Simulation summary

Formula, Symmetry, Case, Theory, Result
Mo4Se7S, R3m, "sheet, 1 layer", HSE06+D3, theoretical minimum direct band gap 2.066 eV
tetragonal RhIrAl4, P4/mmm, "manganese-on-rhodium substitution, on 1 of 4 sublattice sites", MACE-MPA-0 (machine-learned potential), energy of substitution 1.6 eV